DFT results

HSE06-D3//r2SCAN+rVV10 gives HCl on hydroxyl-covered β-Ga2O3(010), terminal OH density 5.8 nm⁻², bridging OH density 5.8 nm⁻² (adsorbed without dissociation, 0.73/nm²) (remark: not checked against measurements; at best metastable, as a reacted form is lower in r2SCAN+rVV10) an electronic adsorption energy ΔE_ads, exothermic negative of -0.53 eV.
rev-vdW-DF2 predicts that adsorbed TiBr4 on the Si termination of C49-TiSi2(021) (indexed with a < c < b) (remark: this method missed its lab check; some starts fell apart, so it may be short-lived) has an adsorbate binding energy (negative = attractive) of -0.54 eV and an E_form (ref. Ti(s), HBr(g), H2(g)) of -5.42 eV.
r2SCAN+rVV10 in VASP gives MeSO3H adsorbed on amorphous SiO2 with 4.1 F per nm² (coverage 0.69 per nm², intact) (remark: not checked against measurements; one small patch, and a learned potential made the glass; the surface is metastable, as it has a lower form) an electronic adsorption energy ΔE_ads, exothermic negative of -0.69 eV.
r2SCAN+rVV10//rev-vdW-DF2 predicts that Ti(N(CH3)2)4 adsorbed on Si-terminated TiSi(210) (axes b < c < a) (remark: the same calculation in rev-vdW-DF2 missed its lab check; some starts fell apart, so it may be short-lived) has an adsorbate binding energy (negative = attractive) of -2.05 eV and an E_f (vs. Ti(s), CH4(g), NH3(g), H2(g)) of 4.63 eV.
RPBE-D3//r2SCAN+rVV10 gives AlHMe2 adsorbed on amorphous Al2O3 with 7.2 OH per nm² (coverage 0.90 per nm², intact) (remark: not checked against measurements; one small patch, and a learned potential made the glass; counts from the monomer, though the vapour can be largely dimers; the surface is metastable, as it has a lower form; a bond of the surface opens) an electronic adsorption energy ΔE_ads, exothermic negative of -1.77 eV.
HSE06-D3//r2SCAN+rVV10 gives SiMe3(NMe2) adsorbed on fluorinated monoclinic HfO2(-111), with 18.3 F per nm² (adsorbed without dissociation, 0.76/nm²) (remark: not checked against measurements; the surface is metastable, as it has a lower form; a bond of the surface opens) an electronic adsorption energy ΔE_ads, exothermic negative of -1.36 eV.
RPBE-D3//r2SCAN+rVV10 predicts that SiH4 adsorbed on Si(100)-(2×1) with one OH and one H per dimer, all OH on the same side of the row (adsorbed without dissociation, 0.85/nm²) (remark: not checked against measurements) has an electronic adsorption energy ΔE_ads, exothermic negative of -0.22 eV.
ωB97M-V//r2SCAN+rVV10 predicts that atomic F adsorbed on bare zinc-blende ZnS(110) (coverage 0.82 per nm²) (remark: the same calculation in r2SCAN+rVV10 missed its lab check; a bond of the surface opens) has an electronic adsorption energy ΔE_ads, exothermic negative of -2.61 eV and an E(adsorbate/surface) − E(surface) − ½E(F2) of -1.80 eV.
RPBE//rev-vdW-DF2 gives H2 on Ru(10-15) at an initial Cp coverage of 2.4 nm⁻² (1.69 nm² of surface per periodic cell) (remark: the same calculation in rev-vdW-DF2 missed its lab check on clean surfaces; the search may have missed a lower arrangement of the layer) an adsorbate binding energy (negative = attractive) of -0.23 eV.
RPA+rSE@PBEsol//r2SCAN+rVV10 predicts that H2S on the clean rutile TiO2(110) surface (adsorbed without dissociation, 0.87/nm²) (remark: this method missed its lab check; depends on the slab's thickness) has an electronic adsorption energy ΔE_ads, exothermic negative of -0.93 eV.
RPBE-D3//r2SCAN+rVV10 predicts that O2 adsorbed on β-Si3N4(0001) with 6.0 NH2 and 6.0 NH per nm² (coverage 0.67 per nm², intact) (remark: not checked against measurements) has an electronic adsorption energy ΔE_ads, exothermic negative of -0.10 eV.
RPBE//rev-vdW-DF2 predicts that HCHO adsorbed on the Al-terminated (110) surface of γ-TiAl (remark: the same calculation in rev-vdW-DF2 missed its lab check) has an adsorbate binding energy (negative = attractive) of -1.24 eV and an energy of formation from CH4(g), H2O(g) and H2(g) of 1.13 eV.